Calculated properties

## PtGeI6 (R-3)
r²SCAN+D4 results
density: 5.41 g/cm³